Computed values

Within DD-PBE0 on HSE06 geometries, Rh on the Zn site in B4 ZnO (charge +1, spin 1, about C3v symmetry, nucleus: Zn with 4 O at 1.94 to 2.01 Å, 2.99 Å from the atom with the most spin, mean of 3 alike) (remark: the isotropic part lacks core polarization) is found to have an isotropic part of the zinc-67 hyperfine coupling of -1.81 MHz and a ⁶⁷Zn dipolar hyperfine coupling T (A∥ = a_iso + 2T) of 0.12 MHz.